LuIn2AuO6 [P-1] by GGA-PBEsol => V/N 12.6 Å^3/atom
Al8P5Sb3 [Pm] by PET-OMAD-S (machine-learned potential) => Debye temperature from elastic constants 366.2 K
W2MoS6 [Cm], -1.2% (001) biaxial strain by HSE06+D3(BJ) => calculated band gap 1.20 eV
PtSiS3 [C2/m] by r2SCAN+rVV10 => harmonic mean of the directional hole effective masses 0.997 m0